First-principles data

According to DFT (PBE), AgCu<sub>2</sub>LiTe<sub>2</sub> (P-3m1) has a cell volume per atom of 19.8 Å3/atom.